Computed values

crystal, case, theory, remark, energy of the equally strained parent crystal relative to the unstrained bulk monoclinic (P21/c) phase [meV per cation]
unsupported 8-cation-layer (011) slab cleaved from ferroelectric o-HfO2 (Pca21), "polar c axis, -3% in-plane biaxial strain, 1 OH⁻ on the P+ face and 1 H⁺ on the P− face per 35 Å²", HSE06 on r²SCAN+rVV10 geometries, not checked against measurements, 155.9
a free-standing (112) film of 8 cation layers cut from tetragonal (P42/nmc) ZrO2, "indexed on a 3.6 × 3.6 × 5.2 Å cell, at +1.5% biaxial strain, bare", r²SCAN+rVV10, not checked against measurements, 74.5